DFT results

BaSn<sub>2</sub>Te<sub>3</sub> (space group Pmc2<sub>1</sub>, orthorhombic), V<sub>Ba</sub><sup>0</sup>, 24 atoms/cell; rev-vdW-DF2; theoretical width of the largest electronic gap close to E<sub>F</sub> 0.398 eV; theoretical occupied-unoccupied gap 0.000 eV